Simulation summary

We ran BEEF-vdW on the (1 0 1) facet of tetragonal Sr$_2$YCu$_3$O$_6$ in P4/mmm (thickness t = 10.7 Å) and found that its calculated E$_{gap}$ is 0.00 eV.
When platinum-site manganese in L12 VPt$_3$ (1/24 substitution) is calculated with PET-OMat-S (machine-learned potential), the substitutional energy is -0.34 eV.
We ran r2SCAN on tetragonal NiAgCu$_5$ in I4mm and found that its lattice constant a is 2.646 Å and its unit cell dimension c is 24.27 Å.
When monoclinic Li$_2$HgSnS$_3$Te in Cm is calculated with LDA, the effective mass of electrons is 0.16 m0.
When arsenic-site selenium in cubic CoAsS in P2$_1$3 (1/8 substitution) is calculated with LAK (remark: doubtful: it includes the strain energy of another functional's geometry), the substitutional energy is 0.67 eV.
When a neutral missing gallium atom (site 2 of 3) in monoclinic Ga$_3$Al$_2$N$_2$P$_3$ in Cm (periodic cell with 30 atoms) is calculated with PBEsol, the calculated largest spacing between adjacent energy levels near the Fermi level is 0.563 eV and the calculated HOMO-LUMO gap is 0.000 eV.
When a sheet of HgTeCl in P-1 (3 layers) is calculated with rVV10, the cleaving energy is 0.46 J m⁻².
When a 2D sheet of trigonal TaNbCSe$_2$ in P3m1 (2L) is calculated with rev-vdW-DF2, the cleaving energy is 0.44 J m⁻².
When a neutral missing zinc atom in cubic TiNbZn$_4$ in F$\bar{4}$3m (periodic cell with 24 atoms) is calculated with PBEsol, the density of electronic states g(E) within roughly 0.4 eV on either side of the Fermi level is 1.016 states/eV per atom.
When aluminum-site cobalt in cubic V$_3$Al in Pm$\bar{3}$n (1/8 substitution) is calculated with HSE06, the density of electronic states g(E) within roughly 0.4 eV on either side of the Fermi level is 0.627 states/eV per atom, the spin polarization ratio near the Fermi energy is -25.44 %, the total magnetization of the cell is 19.3 Bohr magnetons and the largest local spin magnetic moment μ$_{spin}$ is 1.872 Bohr magnetons.
We ran PET-OMat-S (machine-learned potential) on a neutral missing selenium atom (site 1 of 3) in a sheet of Zr$_2$Se$_3$Te (36-site supercell, all Δμ = 0 relative to the elemental phases) and found that its defect formation enthalpy ΔH$_f$ is 2.41 eV.
When a neutral missing germanium atom in triclinic Pt$_4$Pd$_5$Ge$_4$ in P$\bar{1}$ (periodic cell with 26 atoms) is calculated with r2SCAN, the average outward movement of the atoms coordinating the defect site is -0.024 Å and the max. displacement of host atoms is 0.097 Å.
When the (11$\bar{2}$0) facet of rhombohedral Hf$_2$AlN in R$\bar{3}$m (thickness t = 9.5 Å) is calculated with SOGGA (remark: doubtful: it includes the strain energy of another functional's geometry), the γ$_{surf}$ is 2.24 J m⁻².
When the (1 1 0) facet of tetragonal YHf$_4$Ru$_5$ in P4/mmm (thickness t = 9.1 Å) is calculated with HSE06 (remark: doubtful: it includes the strain energy of another functional's geometry), the γ$_{surf}$ is 2.51 J m⁻².
When Li9MgCo2O3 in P-3m1 is calculated with vdW-DF2, the density of electronic states g(E) within roughly 0.4 eV on either side of the Fermi level is 0.501 states/eV per atom, the spin polarization ratio near the Fermi energy is -89.73 % and the largest local spin magnetic moment μ$_{spin}$ is 1.660 Bohr magnetons.
When the (0 1 0) facet of triclinic Pd$_5$Au$_4$Ag$_2$ in P$\bar{1}$ (thickness t = 9.6 Å) is calculated with r2SCAN, the mean nearest-neighbor separation is 2.758 Å, the slab thickness d between the centres of the outermost atoms is 8.922 Å and the shortest interatomic distance d$_{min}$ is 2.699 Å.
We ran rVV10 on tin-site antimony in triclinic HfSnPt$_2$Se$_8$ in P$\bar{1}$ (1/4 substitution) and found that its density of electronic states g(E) within roughly 0.4 eV on either side of the Fermi level is 0.247 states/eV per atom.
We ran r2SCAN on Tl2WCl4Br2 in C2/m and found that its average volume per atom is 28.0 Å³ per atom.
When orthorhombic Ba$_4$Ni in Fdd2 is calculated with r2SCAN, the lattice constant a is 14.93 Å, the lattice constant b is 15.21 Å and the unit cell dimension c is 9.159 Å.
When orthorhombic IrRh in Pmmn is calculated with LDA, the average volume per atom is 13.5 Å³ per atom.
We ran HSE06 on a neutral missing indium atom (6-fold site) in hexagonal CaMg$_6$In$_4$ in P$\bar{6}$m2 (33-site supercell, all Δμ = 0 relative to the elemental phases) (remark: doubtful: it includes the strain energy of another functional's geometry) and found that its defect formation enthalpy ΔH$_f$ is 0.83 eV.
When mercury-site lithium in tiemannite (HgSe) (1/16 substitution) is calculated with PET-OMat-S (machine-learned potential), the substitutional energy is -1.26 eV.
We ran BEEF-vdW on Cd substituting for Sn in WNi9Sn2 in P4/mmm (1 in 8) and found that its density of electronic states g(E) within roughly 0.4 eV on either side of the Fermi level is 0.743 states/eV per atom.
When the (11$\bar{2}$0) facet of rhombohedral RuCuZn$_2$ in R$\bar{3}$m (thickness t = 13.4 Å) is calculated with r²SCAN+D3(BJ) (remark: doubtful: it includes the strain energy of another functional's geometry), the γ$_{surf}$ is 2.16 J m⁻².
We ran r2SCAN on the (110) surface of Sc2RuSn in P4/mmm (9.1 Å film) (remark: doubtful) and found that its density of electronic states g(E) within roughly 0.2 eV on either side of the Fermi level is 0.758 states/eV per atom.
We ran r2SCAN on a neutral gold-on-magnesium antisite defect in hexagonal BaMgAu in P$\bar{6}$m2 (periodic cell with 24 atoms) and found that its density of electronic states g(E) within roughly 0.4 eV on either side of the Fermi level is 0.692 states/eV per atom.
We ran PBEsol on a neutral missing indium atom (site 1 of 5) in rhombohedral In$_5$Al$_3$As$_4$Sb$_4$ in R3m (64-site supercell, all Δμ = 0 relative to the elemental phases) (remark: doubtful) and found that its defect formation enthalpy ΔH$_f$ is 3.01 eV.
When nickel-site platinum (next to 12 Ni) in cubic CoNi$_7$ in Fm$\bar{3}$m (1/28 substitution) is calculated with LDA, the density of electronic states g(E) within roughly 0.4 eV on either side of the Fermi level is 1.422 states/eV per atom, the spin polarization ratio near the Fermi energy is -63.40 %, the total magnetization of the cell is 24.05 Bohr magnetons and the largest local spin magnetic moment μ$_{spin}$ is 1.722 Bohr magnetons.
When phosphorus-site chlorine (7-fold site) in hexagonal Sc$_2$Ru$_{12}$P$_7$ in P$\bar{6}$ (1/14 substitution) is calculated with PBEsol, the density of electronic states g(E) within roughly 0.4 eV on either side of the Fermi level is 0.454 states/eV per atom.
We ran rev-vdW-DF2 on the (111) surface of Rb2PdI6 in Fm-3m (12.8 Å film) and found that its γ$_{surf}$ is 0.16 J m⁻².
We ran HSEsol on Zr2Ni3CuGa2 in P3m1 and found that its density of electronic states g(E) within roughly 0.4 eV on either side of the Fermi level is 0.409 states/eV per atom.
When a neutral O vacancy in AcMnOTe2 in C2/m (30-atom cell) is calculated with PBEsol (remark: not the ground state), the max. displacement of host atoms is 0.235 Å.